First-principles data

formula & case & functional & remark & result \\
\hline
Si(111) covered by Sc$_{3}$Si$_{5}$, with interfacial Te & - & r²SCAN with HSE06 band edges & this method failed its lab check & electron barrier height 0.20 eV; hole barrier height 0.92 eV \\
SiGe(001) covered by Zr$_{3}$In & - & r²SCAN with HSE06 band edges & this method failed its lab check & electron barrier height 0.69 eV; hole barrier height 0.34 eV \\
Ti$_{3}$SiC$_{2}$(0001)/4H-SiC(0001) contact with Pt replacing Ti at the interface & 3.05×10¹⁴ per cm² & HSE & the cell has a built-in field; an idealized interface; the same calculation in r2SCAN failed its lab check on Si and Ge & Schottky barrier height for electrons 0.68 eV; Schottky barrier height to p-type material, φ$_{Bp}$ 2.45 eV \\
H-terminated diamond(111) covered by ZrN & - & r²SCAN with HSE06 band edges & this method failed its lab check & electron barrier height 4.19 eV; hole barrier height 1.11 eV \\
Ta(110) on BeAl2O4(101) (olivine structure) & - & r²SCAN+rVV10 with HSE06 band edges & - & electron barrier height 3.98 eV \\
ZrSi on H-terminated diamond(001) & - & r²SCAN with HSE06 band edges & this method failed its lab check & electron barrier height 4.43 eV; hole barrier height 0.87 eV \\
GaSb(001) covered by AuSn & - & r²SCAN with HSE06 band edges & this method failed its lab check & electron barrier height 0.45 eV; hole barrier height 0.09 eV \\
Cd$_{2}$SeTe(001) covered by HfNi$_{2}$Ga & - & r²SCAN with HSE06 band edges & this method failed its lab check & electron barrier height -0.11 eV; hole barrier height 1.20 eV \\
fluorite-structured CaF$_{2}$(110) with a K(110) overlayer & - & r²SCAN+rVV10 with HSE06 band edges & - & electron barrier height 2.08 eV \\
cubic Co(110) on top of hexagonal SrAs(10-10) & - & r²SCAN+rVV10 with HSE06 band edges & this method failed a lab check: a barrier's change between two metals on one substrate & electron barrier height -0.12 eV; hole barrier height 0.69 eV \\
P-3m1 SiTe2(0001) on R-3c AlF3(10-11) & - & r²SCAN+rVV10 with HSE06 band edges & this method failed a lab check: a barrier's change between two metals on one substrate & electron barrier height 1.79 eV; hole barrier height 8.95 eV \\
I4/mmm MoSi2(001) on Fm-3m RbBr(100) & - & r²SCAN+rVV10 with HSE06 band edges & this method failed a lab check: a barrier's change between two metals on one substrate & electron barrier height 2.57 eV; hole barrier height 2.79 eV \\
I41/amd Sn(100) on Pnma LaBO3(011) & - & r²SCAN+rVV10 with HSE06 band edges & this method failed a lab check: a barrier's change between two metals on one substrate & electron barrier height 3.68 eV; hole barrier height 3.06 eV \\
hexagonal V$_{2}$AlC(10-10) on top of trigonal CuScS$_{2}$(11-20) & - & r²SCAN+rVV10 with HSE06 band edges & this method failed a lab check: a barrier's change between two metals on one substrate & electron barrier height 0.57 eV; hole barrier height 1.28 eV \\
Si(111) covered by Ir$_{2}$Si, with interfacial Se & - & r²SCAN with HSE06 band edges & this method failed its lab check & electron barrier height 0.58 eV; hole barrier height 0.54 eV \\
Cmc21 MoP2(111) on P21/c As2S3(010) & - & r²SCAN+rVV10 with HSE06 band edges & this method failed a lab check: a barrier's change between two metals on one substrate & electron barrier height 1.22 eV; hole barrier height 1.48 eV \\
Pm-3m ThTe(110) on Fm-3m Na2O(110) & - & r²SCAN+rVV10 with HSE06 band edges & this method failed a lab check: a barrier's change between two metals on one substrate & electron barrier height -0.22 eV; hole barrier height 3.82 eV \\
W(110) [Im-3m] on top of monoclinic Y$_{2}$Si$_{2}$O$_{7}$(010) & - & r²SCAN+rVV10 with HSE06 band edges & this method failed a lab check: a barrier's change between two metals on one substrate & electron barrier height 2.14 eV; hole barrier height 4.48 eV \\
Si(110) covered by InP$_{3}$ & - & r²SCAN with HSE06 band edges & this method failed its lab check & electron barrier height 0.38 eV; hole barrier height 0.74 eV \\
matlockite-structured LaOBr(001) with a Cr(110) overlayer & - & r²SCAN+rVV10 with HSE06 band edges & - & electron barrier height 1.26 eV \\
3C-SiC(110) covered by TiNi$_{2}$Ga & - & r²SCAN with HSE06 band edges & this method failed its lab check & electron barrier height 0.37 eV; hole barrier height 1.85 eV \\
BeTe(001) covered by Mo & - & r²SCAN with HSE06 band edges & this method failed a lab check: a barrier's change between two contacts on one III–V crystal; this method failed a lab check: a barrier's change between two nitrides or other such compounds on Si or Ge & electron barrier height 2.38 eV; hole barrier height 0.03 eV \\
TaS$_{2}$/ML PdSe$_{2}$ contact & - & r²SCAN+rVV10 with HSE06 band edges & this method failed a lab check: a barrier's change between two contacts, against spectra & electron barrier height 1.783 eV; hole barrier height 0.462 eV \\
ZnO(0001) covered by CaSi$_{2}$ & - & r²SCAN with HSE06 band edges & this method failed its lab check & electron barrier height -1.09 eV; hole barrier height 3.59 eV \\
P63/mcm Hf5Si3(0001) on P4/nmm LaOF(101) & - & r²SCAN+rVV10 with HSE06 band edges & this method failed a lab check: a barrier's change between two metals on one substrate & electron barrier height 2.42 eV; hole barrier height 3.97 eV \\
orthorhombic Cu$_{3}$Al(100) on top of rhombohedral Tl$_{2}$O(0001) & - & r²SCAN+rVV10 with HSE06 band edges & this method failed a lab check: a barrier's change between two metals on one substrate & electron barrier height -0.20 eV; hole barrier height 1.16 eV \\
cubic YbIn(111) on top of trigonal Mg$_{4}$Nb$_{2}$O$_{9}$(0001) & - & r²SCAN+rVV10 with HSE06 band edges & this method failed a lab check: a barrier's change between two metals on one substrate & electron barrier height 0.31 eV; hole barrier height 4.94 eV \\
Im-3m V(110) on P21/c Ba2TiO4(10-1) & - & r²SCAN+rVV10 with HSE06 band edges & this method failed a lab check: a barrier's change between two metals on one substrate & electron barrier height 0.95 eV; hole barrier height 4.81 eV \\
Si(001) covered by TiSb$_{2}$ & - & r²SCAN with HSE06 band edges & this method failed its lab check & electron barrier height 0.47 eV; hole barrier height 0.65 eV \\
Si-terminated X1 oxyorthosilicate-structured La$_{2}$SiO$_{5}$(010) with a Ru(0001) overlayer & - & r²SCAN+rVV10 with HSE06 band edges & - & electron barrier height 2.27 eV \\
Fm-3m VN(100) on P63/mmc MgMoN2(10-12) & - & r²SCAN+rVV10 with HSE06 band edges & this method failed a lab check: a barrier's change between two metals on one substrate & electron barrier height 1.05 eV; hole barrier height 0.23 eV \\
cubic ZrB$_{12}$(110) on top of cubic InAs(110) & - & r²SCAN+rVV10 with HSE06 band edges & this method failed a lab check: a barrier's change between two metals on one substrate & electron barrier height -0.42 eV; hole barrier height 0.71 eV \\